Computed values

(0001)-oriented wurtzite Ga0.67Sc0.33N between short-circuited aluminum-terminated RuAl(001) electrodes, t = 8 cation layers, ordered zigzag chains of minority cations, RuAl (CsCl type) strained to film, monodomain, abrupt interfaces
functional: spin-polarized r²SCAN+rVV10 on geometries relaxed without spin
remark: the same calculation in r2SCAN+rVV10 missed its lab check; includes any change in the interface's bonding
Φ_n(P away from electrode) − Φ_n(P toward electrode): 0.20 eV

shorted MFM stack of TaN(110)/o-Hf0.5Zr0.5O2(001) (Pca21)/TaN(110), 8 cation layers, ordered alloy, rock-salt TaN strained to match the film, abrupt interfaces, single domain, polarization referenced to cubic fluorite
functional: PBEsol on r²SCAN+rVV10 geometries
remark: the same calculation in r2SCAN+rVV10 missed its lab check; includes any change in the interface's bonding
Φ_n(P away from electrode) − Φ_n(P toward electrode): 0.73 eV

short-circuited Ru(0001)/Hf0.5Zr0.5O2(111)/Ru(0001) capacitor with a polar Pca2_1 film, 6 cation planes thick, ordered alloy, hcp Ru strained to fit the film, abrupt single-domain model, polarization counted from cubic fluorite, with Zr in place of all the outermost cations at its top interface, at the bottom electrode
functional: PBEsol with a finer k-mesh on r²SCAN+rVV10 geometries
remark: the same calculation in r2SCAN+rVV10 missed its lab check; includes any change in the interface's bonding
Φ_n(P away from electrode) − Φ_n(P toward electrode): -0.17 eV

wurtzite-phase Al0.86Sc0.14N(0001) layer between two iridium (111) contacts held at the same potential, 8 cation layers thick, ordered alloy with minority cations in zigzag chains, fcc Ir strained to match the film, abrupt interfaces, single domain
functional: RPBE on r²SCAN+rVV10 geometries
remark: the same calculation in r2SCAN+rVV10 missed its lab check; includes any change in the interface's bonding
Φ_n(P away from electrode) − Φ_n(P toward electrode): -0.30 eV

short-circuited Mo(110)/Hf0.5Zr0.5O2(001)/Mo(110) capacitor with a polar Pca2_1 film, 8 cation planes thick, ordered alloy, bcc Mo strained to fit the film, abrupt single-domain model, polarization counted from cubic fluorite, with Sr in place of all the outermost cations and 1 O removed for each outermost cation at its top interface, at the top electrode
functional: RPBE on r²SCAN+rVV10 geometries
remark: the same calculation in r2SCAN+rVV10 missed its lab check; includes any change in the interface's bonding
Φ_n(P away from electrode) − Φ_n(P toward electrode): -0.38 eV

P4mm PbZr0.5Ti0.5O3(001) slab between two LaO-terminated LaNiO3(001) electrodes held at the same potential, 17 metal-cation planes, (Zr,Ti)O2-ended, ordered alloy, cubic perovskite LaNiO3 coherently strained to the film, abrupt and single-domain
functional: PBEsol on r²SCAN+rVV10 geometries
remark: the same calculation in r2SCAN+rVV10 missed its lab check; the electrode is strained by up to 5.1%; sensitive to spin; carriers spilled into the film in r2SCAN+rVV10, so barriers and fields reflect a pinned band edge, not the interface; includes any change in the interface's bonding
Φ_n(P away from electrode) − Φ_n(P toward electrode): 1.70 eV

shorted capacitor of wurtzite Al0.67Sc0.33N (0001) on Mo(110) and under Ru(0001), 8 cation planes thick, ordered alloy with zigzag chains of the rarer cation, bcc Mo and hcp Ru strained to fit the film, abrupt single-domain model, at the bottom electrode
functional: PBEsol on r²SCAN+rVV10 geometries
remark: the same calculation in r2SCAN+rVV10 missed its lab check; includes any change in the interface's bonding
Φ_n(P away from electrode) − Φ_n(P toward electrode): -0.26 eV

a shorted capacitor of polar (Pca21) Hf0.5Zr0.5O2 (001) between N-ended NbN(111) electrodes, 8 cation planes thick, ordered alloy, rock-salt NbN strained to fit the film, abrupt single-domain model, polarization counted from cubic fluorite
functional: r²SCAN+rVV10
remark: this method missed its lab check; an electrode reconstructed; includes any change in the interface's bonding
Φ_n(P away from electrode) − Φ_n(P toward electrode): -1.79 eV
effective screening length of the electrodes: -0.104 angstrom

TiN/o-HfO2/TiN stack in short circuit ((001)-oriented Pca2_1 film, Ti-terminated (111) electrodes), 8 cation planes thick, rock-salt TiN strained to fit the film, abrupt single-domain model, polarization counted from cubic fluorite, with 1 O added for each outermost cation at its top interface, at the bottom electrode
functional: RPBE on r²SCAN+rVV10 geometries
remark: the same calculation in r2SCAN+rVV10 missed its lab check; includes any change in the interface's bonding
Φ_n(P away from electrode) − Φ_n(P toward electrode): -0.20 eV

MFM capacitor at 0 V (ferroelectric: Pca21 Hf0.5Zr0.5O2 (111), both electrodes: Pt (111)), 6 cation planes thick, ordered alloy, fcc Pt strained to fit the film, abrupt single-domain model, polarization counted from cubic fluorite, with Al in place of all the outermost cations and 1/2 O removed for each outermost cation at its top interface, at the bottom electrode
functional: RPBE on r²SCAN+rVV10 geometries
remark: the same calculation in r2SCAN+rVV10 missed its lab check; an electrode reconstructed; includes any change in the interface's bonding
Φ_n(P away from electrode) − Φ_n(P toward electrode): 0.10 eV

short-circuited W(110)/Hf0.5Zr0.5O2(001)/W(110) capacitor with a polar Pca2_1 film, 8 cation planes thick, ordered alloy, bcc W strained to fit the film, abrupt single-domain model, polarization counted from cubic fluorite, with Mg in place of all the outermost cations and 1 O removed for each outermost cation at its top interface, at the bottom electrode
functional: r²SCAN+rVV10
remark: this method missed its lab check; includes any change in the interface's bonding
Φ_n(P away from electrode) − Φ_n(P toward electrode): -0.33 eV
effective screening length of the electrodes: -0.027 angstrom

a shorted capacitor of wurtzite Zn0.67Mg0.33O (0001) between N-ended VN(111) electrodes, 8 cation planes thick, ordered alloy with zigzag chains of the rarer cation, rock-salt VN strained to fit the film, abrupt single-domain model
functional: RPBE on r²SCAN+rVV10 geometries
remark: the same calculation in r2SCAN+rVV10 missed its lab check; an electrode reconstructed; a band edge may be pinned at the Fermi level; includes any change in the interface's bonding
Φ_n(P away from electrode) − Φ_n(P toward electrode): -0.40 eV

(0001)-oriented wurtzite AlN between short-circuited titanium-terminated TiN(111) electrodes, 8 cation planes thick, rock-salt TiN strained to fit the film, abrupt single-domain model, with 1/3 N added for each outermost cation at its top interface, at the bottom electrode
functional: PBEsol on r²SCAN+rVV10 geometries
remark: the same calculation in r2SCAN+rVV10 missed its lab check; includes any change in the interface's bonding
Φ_n(P away from electrode) − Φ_n(P toward electrode): -0.29 eV

shorted metal/Al0.67Sc0.33N/metal structure ((0001)-oriented wurtzite film, Ru(0001) electrodes), 8 cation planes thick, ordered alloy with zigzag chains of the rarer cation, hcp Ru strained to fit the film, abrupt single-domain model, with 1/3 N removed for each outermost cation at its top interface, at the bottom electrode
functional: LDA on r²SCAN+rVV10 geometries
remark: the same calculation in r2SCAN+rVV10 missed its lab check; includes any change in the interface's bonding
Φ_n(P away from electrode) − Φ_n(P toward electrode): -0.37 eV

a shorted capacitor of wurtzite ZnO (0001) between Cu(111) electrodes, 8 cation planes thick, fcc Cu strained to fit the film, abrupt single-domain model
functional: LDA on r²SCAN+rVV10 geometries
remark: the same calculation in r2SCAN+rVV10 missed its lab check; sensitive to the k-mesh; a band edge is near the Fermi level in r2SCAN+rVV10, so carriers may spill into the film; includes any change in the interface's bonding
Φ_n(P away from electrode) − Φ_n(P toward electrode): -0.40 eV

a shorted capacitor of polar (Pca21) ZrO2 (111) between Ru(0001) electrodes, 6 cation planes thick, hcp Ru strained to fit the film, abrupt single-domain model, polarization counted from cubic fluorite, with 1/2 O added for each outermost cation at its top interface, at the top electrode
functional: RPBE on r²SCAN+rVV10 geometries
remark: the same calculation in r2SCAN+rVV10 missed its lab check; includes any change in the interface's bonding
Φ_n(P away from electrode) − Φ_n(P toward electrode): -0.10 eV